With SevenNet-0 (machine-learned potential), we obtain for VCr₂Sn (Fm3̄m) (remark: without LO-TO splitting) a highest zone-center phonon frequency of 199 cm-1.

With PBEsol, we obtain for L12 Pt₃Fe (remark: not the ground state; without LO-TO splitting) a highest zone-center phonon frequency of 194 cm-1.